monoclinic Rh₂Au₂Ge₂Se₇S in Cm, no. 8 | evGW0@r2SCAN | computed band gap 0.69 eV
monoclinic SrPSe₃ in P2₁/c, no. 14, S substitutional on Se (site 2 of 3), sublattice concentration 1/24 | SevenNet-0+D3(BJ) (machine-learned potential) | substitutional energy -0.40 eV